First-principles data

- H2 adsorbed on Ir(100): optB88-vdW//rev-vdW-DF2 (remark: the same calculation in rev-vdW-DF2 missed its lab check on binding energies; some starts fell apart, so it may be short-lived) harmonic Gibbs free energy of adsorption at 10 Pa and 200 °C 0.64 eV, harmonic Gibbs free energy of adsorption at 10 Pa and 300 °C 0.77 eV, harmonic Gibbs free energy of adsorption at 10 Pa and 400 °C 0.91 eV
- cyclo[CH$_{2}$CH$_{2}$CH$_{2}$CH$_{2}$CH$_{2}$] adsorbed on Al/Cu-terminated θ-CuAl$_{2}$(101): optB88-vdW//rev-vdW-DF2 (remark: the same calculation in rev-vdW-DF2 missed its lab check on binding energies) harmonic Gibbs free energy of adsorption at 10 Pa and 200 °C 0.66 eV, harmonic Gibbs free energy of adsorption at 10 Pa and 300 °C 0.89 eV, harmonic Gibbs free energy of adsorption at 10 Pa and 400 °C 1.11 eV
- AlI on Al-terminated ZrAl$_{3}$(110) with the ZrAl₃-type (D0₂₃) structure: r²SCAN+rVV10//rev-vdW-DF2 (remark: the same calculation in rev-vdW-DF2 missed its lab check on binding energies) harmonic Gibbs free energy of adsorption at 10 Pa and 200 °C -1.26 eV, harmonic Gibbs free energy of adsorption at 10 Pa and 300 °C -1.01 eV, harmonic Gibbs free energy of adsorption at 10 Pa and 400 °C -0.77 eV
- Al(Me-amd)(CH3)2 adsorbed on Al/Cu-terminated η2-CuAl(001) (axes b < c < a), Me-amd: N,N'-dimethylacetamidinate: rev-vdW-DF2 (remark: this method missed its lab check on binding energies) harmonic Gibbs free energy of adsorption at 10 Pa and 200 °C -0.22 eV, harmonic Gibbs free energy of adsorption at 10 Pa and 300 °C 0.14 eV, harmonic Gibbs free energy of adsorption at 10 Pa and 400 °C 0.48 eV
- EtCpH adsorbed on Al-terminated NiAl(100), EtCpH: 1-ethylcyclopentadiene: optB88-vdW//rev-vdW-DF2 (remark: the same calculation in rev-vdW-DF2 missed its lab check on binding energies) harmonic Gibbs free energy of adsorption at 10 Pa and 200 °C -1.36 eV, harmonic Gibbs free energy of adsorption at 10 Pa and 300 °C -1.05 eV, harmonic Gibbs free energy of adsorption at 10 Pa and 400 °C -0.75 eV
- Al(CH$_{3}$)F$_{2}$ on Pt(111): RPBE//rev-vdW-DF2 (remark: the same calculation in rev-vdW-DF2 missed its lab check on binding energies; a bond is so stretched that an adsorbate may be little more than its pieces) harmonic Gibbs free energy of adsorption at 10 Pa and 200 °C 0.46 eV, harmonic Gibbs free energy of adsorption at 10 Pa and 300 °C 0.71 eV, harmonic Gibbs free energy of adsorption at 10 Pa and 400 °C 0.97 eV
- cyclo-CH$_{2}$CH$_{2}$CH$_{2}$CHCH adsorbed on the Al/Ru-terminated RuAl(110) surface: rev-vdW-DF2 (remark: this method missed its lab check on binding energies) harmonic Gibbs free energy of adsorption at 10 Pa and 200 °C -0.12 eV, harmonic Gibbs free energy of adsorption at 10 Pa and 300 °C 0.15 eV, harmonic Gibbs free energy of adsorption at 10 Pa and 400 °C 0.42 eV
- HF adsorbate on the Si termination of HfSi(210) (axis convention b < c < a): rev-vdW-DF2 (remark: this method missed its lab check on binding energies) harmonic Gibbs free energy of adsorption at 10 Pa and 200 °C 0.38 eV, harmonic Gibbs free energy of adsorption at 10 Pa and 300 °C 0.59 eV, harmonic Gibbs free energy of adsorption at 10 Pa and 400 °C 0.80 eV
- cyclic surface species [CH$_{2}$CH$_{2}$CH$_{2}$CH$_{2}$CH$_{2}$] on the Al termination of Ni$_{2}$Al$_{3}$(10$\bar{1}$1): optB88-vdW//rev-vdW-DF2 (remark: the same calculation in rev-vdW-DF2 missed its lab check on binding energies) harmonic Gibbs free energy of adsorption at 10 Pa and 200 °C 0.62 eV, harmonic Gibbs free energy of adsorption at 10 Pa and 300 °C 0.84 eV, harmonic Gibbs free energy of adsorption at 10 Pa and 400 °C 1.06 eV